Calculated properties

Compound; System; Method; Remark; Result
Y-doped polar orthorhombic HfO₂ (Pca2₁) with Y on 12.5% of cation sites and charge-compensating vacancies on 3.12% of O sites; (111)-oriented film at +2% epitaxial strain, biaxial, one Hf₂₈Y₄O₆₂ special quasirandom structure, uniform switching through the Pbcm phase, oxygen ions passing through the cation planes; r2SCAN; not checked against measurements; "switching barrier 205.2 meV per formula unit; energy of the reversed state relative to the start, with the dopants left in place 20.3 meV per formula unit; spontaneous polarization (half the charge switched along c) 73.8 μC/cm²"
polar orthorhombic ZrO₂ with Sn substituting for 6.25% of the cations; (001)-oriented film at +2% epitaxial strain, biaxial, one Zr₃₀Sn₂O₆₄ special quasirandom structure, uniform switching through the Pbcm phase, oxygen ions passing through the cation planes; HSE06 on r2SCAN+rVV10 geometries; not checked against measurements; switching barrier 192.9 meV per formula unit
Be and Hf co-doped wurtzite AlN (8.33% and 8.33% of cation sites, respectively); fully relaxed, one Al₄₀Be₄Hf₄N₄₈ SQS, uniform switching through the layered hexagonal (P6_3/mmc) structure; r2SCAN; not checked against measurements; "switching barrier 184.1 meV per formula unit; energy of the reversed state relative to the start, with the dopants left in place -5.3 meV per formula unit; spontaneous polarization (half the charge switched along c) 126.7 μC/cm²"
Ti,C-codoped wurtzite AlN with 2.08% of the cation sites occupied by Ti and 2.08% of the anion sites by C; zero external stress, single Al₄₇TiCN₄₇ SQS cell, lowest-lying free (unconstrained) switching path found, 48-f.u. cell; r2SCAN; not checked against measurements; switching barrier 88.7 meV per formula unit
ferroelectric orthorhombic ZrO₂ (space group Pca21) with 1.56% of the anion sites occupied by N and 1.56% by F; Zr₃₂O₆₂NF cell at zero stress, coherent polarization reversal via the tetragonal structure; LDA; not checked against measurements; "switching barrier 38.3 meV per formula unit; energy of the reversed state relative to the start, with the dopants left in place 2.4 meV per formula unit; spontaneous polarization (half the charge switched along c) 54.5 μC/cm²"
wurtzite Al0.75Sc0.25N with Ca on 2.08% of the cation sites and Si on 2.08% of the cation sites; stress-free, one quasi-random Al34Sc12SiCaN48 cell, uniform polarization reversal through the layered hexagonal structure; LDA; not checked against measurements; "switching barrier 91.4 meV per formula unit; energy of the reversed state relative to the start, with the dopants left in place 11.1 meV per formula unit; spontaneous polarization (half the charge switched along c) 117.1 μC/cm²"
lanthanum-doped wurtzite Zn₀.₆₇Mg₀.₃₃O (4.17% of the cation sites) with 2.08% compensating cation vacancies; zero external stress, single Zn₂₉Mg₁₆La₂O₄₈ SQS cell, lowest-lying free (unconstrained) switching path found, 48-f.u. cell; HSE06 on r2SCAN+rVV10 geometries; not checked against measurements; switching barrier 51.8 meV per formula unit
wurtzite AlN with Ca on 4.17% of the cation sites and Sn on 4.17% of the cation sites; stress-free, one quasi-random Al44Ca2Sn2N48 cell, uniform polarization reversal through the layered hexagonal structure; PBEsol; not checked against measurements; "switching barrier 201.6 meV per formula unit; energy of the reversed state relative to the start, with the dopants left in place 3.8 meV per formula unit; spontaneous polarization (half the charge switched along c) 129.9 μC/cm²"
polar orthorhombic (Pca21) HfO2 with La on 6.25% of the cation sites and compensating vacancies on 1.56% of the O sites; (001) film at -3% biaxial strain, one quasi-random Hf30La2O63 cell, uniform polarization reversal through the tetragonal structure; HSE06 on r2SCAN+rVV10 geometries; "not checked against measurements; the tetragonal structure is distorted"; switching barrier 73.3 meV per formula unit
Ba-doped polar orthorhombic Hf₀.₅Zr₀.₅O₂ (Pca2₁) with Ba on 3.12% of cation sites and charge-compensating vacancies on 1.56% of O sites; (001)-oriented film at 0% epitaxial strain, biaxial, one Zr₁₆Hf₁₅BaO₆₃ special quasirandom structure, uniform switching through the Pbcm phase, oxygen ions passing through the cation planes; r2SCAN+rVV10; not checked against measurements; "switching barrier 145.6 meV per formula unit; energy of the reversed state relative to the start, with the dopants left in place 0.8 meV per formula unit; spontaneous polarization (half the charge switched along c) 64.0 μC/cm²"
polar orthorhombic (Pca21) Hf0.5Zr0.5O2 with Ba on 3.12% of the cation sites and W on 3.12% of the cation sites; stress-free, one quasi-random Hf15Zr15BaWO64 cell, lowest unconstrained path found for polarization reversal in 32 formula units; HSE06 on r2SCAN+rVV10 geometries; not checked against measurements; switching barrier 29.3 meV per formula unit
polar orthorhombic (Pca21) Hf0.5Zr0.5O2 with Sr on 3.12% of the cation sites and compensating vacancies on 1.56% of the O sites; (111) film at +3% biaxial strain, one quasi-random Zr16Hf15SrO63 cell, lowest unconstrained path found for polarization reversal in 32 formula units; HSE06 on r2SCAN+rVV10 geometries; "not checked against measurements; the saddle is unconfirmed"; switching barrier 10.3 meV per formula unit
wurtzite polymorph of AlN with P substituting for 2.08 of every 100 anions; stress-free Al₄₈PN₄₇ supercell, coherent polarization reversal via the layered hexagonal structure; LDA; not checked against measurements; "switching barrier 211.3 meV per formula unit; energy of the reversed state relative to the start, with the dopants left in place 0.0 meV per formula unit; spontaneous polarization (half the charge switched along c) 134.5 μC/cm²"
Be-doped polar orthorhombic HfO₂ (Pca2₁) with Be on 3.12% of cation sites and charge-compensating vacancies on 1.56% of O sites; (111) layer under equibiaxial strain of 0%, one Hf₃₁BeO₆₃ special quasi-random cell, domain-wall-free switching with interchange of spacer and polar sublayers; PBEsol; "not checked against measurements; another path to the same state is lower"; switching barrier 87.1 meV per formula unit
Gd-doped polar orthorhombic Hf₀.₅Zr₀.₅O₂ (Pca2₁) with Gd on 12.5% of cation sites and charge-compensating vacancies on 3.12% of O sites; (001)-oriented film at 0% epitaxial strain, biaxial, one Hf₁₄Zr₁₄Gd₄O₆₂ special quasirandom structure, uniform switching through the Pbcm phase, oxygen ions passing through the cation planes; r2SCAN+rVV10; not checked against measurements; "switching barrier 165.4 meV per formula unit; energy of the reversed state relative to the start, with the dopants left in place 26.6 meV per formula unit; spontaneous polarization (half the charge switched along c) 69.6 μC/cm²"
polar Pca2₁ Hf₀.₅Zr₀.₅O₂ with cation-site fractions of 3.12% Ga and 3.12% P; zero external stress, single Hf₁₅Zr₁₅GaPO₆₄ SQS cell, lowest-lying free (unconstrained) switching path found, 32-f.u. cell; HSE06 on r2SCAN+rVV10 geometries; not checked against measurements; switching barrier 24.9 meV per formula unit
Sr and Ti co-doped wurtzite GaN (4.17% and 4.17% of cation sites, respectively); fully relaxed, one Ga₄₄Sr₂Ti₂N₄₈ SQS, uniform switching through the layered hexagonal (P6_3/mmc) structure; PBEsol; not checked against measurements; "switching barrier 415.0 meV per formula unit; energy of the reversed state relative to the start, with the dopants left in place 3.8 meV per formula unit; spontaneous polarization (half the charge switched along c) 130.5 μC/cm²"
polar Pca2₁ Hf₀.₅Zr₀.₅O₂ with cation-site fractions of 6.25% Y and 6.25% P; σ = 0, Hf₁₄Zr₁₄Y₂P₂O₆₄ SQS (one configuration), homogeneous P reversal through Pbcm, O anions traversing the metal planes; PBEsol; not checked against measurements; "switching barrier 149.9 meV per formula unit; energy of the reversed state relative to the start, with the dopants left in place 8.0 meV per formula unit; spontaneous polarization (half the charge switched along c) 81.1 μC/cm²"
Pca2_1 HfO₂:La with 6.25% La on the cation sublattice and 1.56% compensating plus 1.56% uncompensated V_O on the O sublattice; σ = 0, Hf₃₀La₂O₆₂ SQS (one configuration), homogeneous P reversal through Pbcm, O anions traversing the metal planes; PBEsol; "not checked against measurements; an electronic state is unsure; a structure wasn't relaxed in its final electronic state; sensitive to the k-mesh or electronic state"; "switching barrier 139.5 meV per formula unit; energy of the reversed state relative to the start, with the dopants left in place -0.4 meV per formula unit"
Gd-doped polar orthorhombic Hf₀.₅Zr₀.₅O₂ (Pca2₁) with Gd on 6.25% of cation sites and charge-compensating vacancies on 1.56% of O sites; (001) thin film, +2% epitaxial strain, one Hf₁₅Zr₁₅Gd₂O₆₃ SQS supercell, lowest unconstrained path found for ferroelectric switching of 32 f.u.; r2SCAN; "not checked against measurements; the path passes a structure below both polar states; may be too low; its saddle is one of uniform reversal"; switching barrier 8.5 meV per formula unit
Ca and Hf co-doped wurtzite GaN (16.7% and 16.7% of cation sites, respectively); biaxially strained (+2%) (0001) film, single Ga₃₂Ca₈Hf₈N₄₈ SQS, coherent polarization reversal through the layered hexagonal phase; HSE06 on r2SCAN+rVV10 geometries; not checked against measurements; switching barrier 264.9 meV per formula unit
wurtzite ZnO with Be on 8.33% of the cation sites; (0001) film at 0% biaxial strain, one quasi-random Zn44Be4O48 cell, lowest unconstrained path found for polarization reversal in 48 formula units; LDA; not checked against measurements; switching barrier 64.3 meV per formula unit
polar orthorhombic (Pca21) ZrO2 with In on 6.25% of the cation sites and compensating vacancies on 1.56% of the O sites; (001) film at +2% biaxial strain, one quasi-random Zr30In2O63 cell, uniform polarization reversal with oxygen crossing the cation planes, through Pbcm; r2SCAN+rVV10; not checked against measurements; "switching barrier 151.6 meV per formula unit; energy of the reversed state relative to the start, with the dopants left in place 11.7 meV per formula unit; spontaneous polarization (half the charge switched along c) 69.9 μC/cm²"
Mg-doped polar orthorhombic Hf₀.₅Zr₀.₅O₂ (Pca2₁) with Mg on 6.25% of cation sites and charge-compensating vacancies on 3.12% of O sites; (111) thin film, +2% epitaxial strain, one Hf₁₅Zr₁₅Mg₂O₆₂ SQS supercell, lowest unconstrained path found for ferroelectric switching of 32 f.u.; PBEsol; not checked against measurements; switching barrier 13.1 meV per formula unit
ferroelectric orthorhombic Hf₀.₅Zr₀.₅O₂ (space group Pca21) with 3.12% of the anion sites occupied by N and 3.12% by F; zero external stress, single Hf₁₆Zr₁₆O₆₀N₂F₂ SQS cell, lowest-lying free (unconstrained) switching path found, 32-f.u. cell; HSE06 on r2SCAN+rVV10 geometries; not checked against measurements; switching barrier 68.0 meV per formula unit
Ba-doped polar orthorhombic Hf₀.₅Zr₀.₅O₂ (Pca2₁) with Ba on 6.25% of cation sites and charge-compensating vacancies on 3.12% of O sites; (001) thin film, +2% epitaxial strain, one Hf₁₅Zr₁₅Ba₂O₆₂ SQS supercell, lowest unconstrained path found for ferroelectric switching of 32 f.u.; r2SCAN; not checked against measurements; switching barrier 29.9 meV per formula unit
polar orthorhombic (Pca21) Hf0.5Zr0.5O2 with Ce on 12.5% of the cation sites; (111) film at 0% biaxial strain, one quasi-random Hf14Zr14Ce4O64 cell, uniform polarization reversal with oxygen crossing the cation planes, through Pbcm; r2SCAN; not checked against measurements; "switching barrier 160.0 meV per formula unit; energy of the reversed state relative to the start, with the dopants left in place 0.1 meV per formula unit; spontaneous polarization (half the charge switched along c) 72.1 μC/cm²"
zirconium-doped wurtzite Al₀.₇₅Sc₀.₂₅N (6.25% of the cation sites) with 2.08% compensating cation vacancies; biaxially strained (-1%) (0001) film, single Al₃₂Sc₁₂Zr₃N₄₈ SQS, coherent polarization reversal through the layered hexagonal phase; LDA; not checked against measurements; "switching barrier 213.8 meV per formula unit; energy of the reversed state relative to the start, with the dopants left in place 9.7 meV per formula unit; spontaneous polarization (half the charge switched along c) 107.0 μC/cm²"
silicon-doped wurtzite Zn₀.₆₇Mg₀.₃₃O (4.17% of the cation sites) with 4.17% compensating cation vacancies; fully relaxed, one Zn₂₈Mg₁₆Si₂O₄₈ SQS, uniform switching through the layered hexagonal (P6_3/mmc) structure; r2SCAN+rVV10; not checked against measurements; "switching barrier 37.1 meV per formula unit; energy of the reversed state relative to the start, with the dopants left in place -4.0 meV per formula unit; spontaneous polarization (half the charge switched along c) 80.3 μC/cm²"
polar orthorhombic Hf₀.₅Zr₀.₅O₂ with Ti substituting for 12.5% of the cations; (111) epitaxial film, biaxial strain of -2%, alloy modelled by one Hf₁₄Zr₁₄Ti₄O₆₄ SQS, spatially uniform switching via a tetragonal structure; r2SCAN; "not checked against measurements; the tetragonal structure is distorted"; "switching barrier 34.7 meV per formula unit; energy of the reversed state relative to the start, with the dopants left in place -0.9 meV per formula unit; spontaneous polarization (half the charge switched along c) 55.4 μC/cm²"
polar orthorhombic (Pca21) Hf0.5Zr0.5O2; (011) film at -2% biaxial strain, one quasi-random Hf16Zr16O64 cell, uniform polarization reversal with oxygen crossing the cation planes, through Pbcm; r2SCAN; not checked against measurements; "switching barrier 151.9 meV per formula unit; spontaneous polarization (half the charge switched along c) 66.5 μC/cm²"
polar Pca2₁ ZrO₂ with cation-site fractions of 3.12% Ba and 3.12% Mo; zero external stress, single Zr₃₀BaMoO₆₄ SQS cell, lowest-lying free (unconstrained) switching path found, 32-f.u. cell; LDA; not checked against measurements; switching barrier 16.0 meV per formula unit